| Crystal | Space group | Case | Method | Remark | Result |
|---|---|---|---|---|---|
| 4H-SiC | - | As–Mg defect pair (As_Si–Mg_Si), 4H polytype, charge +1, Cs symmetry, local vibrational mode: the 3rd highest of 4, mostly of atoms other than the defect's Mg, in a phonon gap | RPBE at r2SCAN's lattice | its lab check passed, but had no case like this | harmonic vibrational frequency 657 cm^-1 |
| amorphous SiO2 with 4.1 Si-CH3 per nm² | - | band of the umbrella of CH3 bonded to Si (6 modes per cell), 1.5 nm² cell | DFT-PBEsol | such values missed their lab check in r2SCAN+rVV10; one small patch, and a learned potential made the glass | harmonic vibrational frequency (intensity-weighted average) 1215 cm^-1 |
| diamond cubic Si | Fd-3m, cubic | Sn–N defect pair (Sn_Si–N_i), charge -1, Cs symmetry, local vibrational mode: the 2nd highest of 3 | RPBE at r2SCAN's lattice | - | ω_harm (64-site cell, 1 k-point) 726 cm^-1 |
| hydroxylated α-Al2O3(0001), with 15.3 bridging OH per nm² | - | band of the O-H stretch of OH bonded to two Al (the higher in wavenumber of 2 such; 3 modes per cell) at the reacting site before the step O-H* + HfI4 → O-HfI3* + HI, 1.4 nm² cell | rev-vdW-DF2 | such values missed their lab check in r2SCAN+rVV10 | harmonic vibrational frequency (intensity-weighted average) 3732 cm^-1 |